First-principles data

According to isotropic Eliashberg theory in r2SCAN, Sm4RhTl [F-43m, no. 216] has an isotropic Migdal–Eliashberg critical temperature of 0.6 K. According to isotropic Eliashberg theory in r2SCAN, TiNb5C5 [Cm, no. 8] (spin-orbit: if heavy) has an isotropic Migdal–Eliashberg critical temperature of 0.5 K. At the isotropic Eliashberg theory in r2SCAN level, Sc2ZnN [Cmcm, no. 63] shows an isotropic Migdal–Eliashberg critical temperature of 0.1 K. At the isotropic Eliashberg theory in PBEsol level, Ti2GeN [P63/mmc] shows an isotropic Migdal–Eliashberg critical temperature of 0.4 K. At the isotropic Eliashberg theory in r2SCAN level, ZrTiC2 [R-3m, no. 166] shows an isotropic Migdal–Eliashberg critical temperature of 0.0 K. According to isotropic Eliashberg theory in r2SCAN, Sc4ZrN5 [I4/mmm, no. 139] has an isotropic Migdal–Eliashberg critical temperature of 0.0 K. At the isotropic Eliashberg theory in r2SCAN level, Mg8In [I4/mmm, no. 139] shows an isotropic Migdal–Eliashberg critical temperature of 0.0 K. At the isotropic Eliashberg theory in r2SCAN level, Ti4Al5 [I4/mmm] shows an isotropic Migdal–Eliashberg critical temperature of 2.6 K. At the isotropic Eliashberg theory in r2SCAN level, Hf3BN2 [Immm] shows an isotropic Migdal–Eliashberg critical temperature of 0.7 K. At the isotropic Eliashberg theory in PBEsol level, Y5AsS4 [I4/m] shows an isotropic Migdal–Eliashberg critical temperature of 0.9 K. At the isotropic Eliashberg theory in r2SCAN level, LiSc3Ru2 [P-3m1, no. 164] (spin-orbit: if heavy) shows an isotropic Migdal–Eliashberg critical temperature of 0.0 K. According to isotropic Eliashberg theory in PBEsol, YRhGa [Pnma, no. 62] has an isotropic Migdal–Eliashberg critical temperature of 1.2 K. According to isotropic Eliashberg theory in PBEsol, ZrTiN2 [R-3m, no. 166] has an isotropic Migdal–Eliashberg critical temperature of 8.5 K. At the isotropic Eliashberg theory in r2SCAN level, ScRhGa3 [Pnma, no. 62] (spin-orbit: if heavy) shows an isotropic Migdal–Eliashberg critical temperature of 0.8 K. At the isotropic Eliashberg theory in r2SCAN level, Na2Pd6P [Fm-3m, no. 225] shows an isotropic Migdal–Eliashberg critical temperature of 0.0 K. According to isotropic Eliashberg theory in r2SCAN, Sm3ZnO [Cmcm] has an isotropic Migdal–Eliashberg critical temperature of 1.2 K.